YSc7N8 (P2/m) was studied in revPBE, where its E_form equals -1.95 eV per atom. Tb3VPdC (P21) was studied in DFT (PBE), where its E_form equals -0.04 eV per atom. ilmenite NaBiO3 was studied in MACE-MPA-0 (machine-learned potential), where its E_form equals -1.33 eV per atom. Within LAK, Zr3Ti3In2C2 (Pmmm) (remark: doubtful: it includes the strain energy of another functional's geometry) is found to have an E_form of -0.58 eV per atom.